Computed values

Crystal; Space group; Theory; Shear modulus [GPa]; Young's modulus of elasticity [GPa]
CsY₃Hf₂O₉; R3̄m, #166; r²SCAN+rVV10; 61; 158